When ZnSnSi2O6 [R-3] is calculated with r2SCAN+rVV10, the average volume per atom is 12.4 Å^3/atom.